Within rVV10, C3S2 (space group Cmce) (at 1 GPa) is found to have a minimum optical phonon frequency ω_min at the Γ point (imaginary modes negative) of 33.72 cm⁻¹.